compound	space group	theory	calculated energy gap [eV]
NaAgMgSiTe4	I-4, no. 82	rSCAN	1.91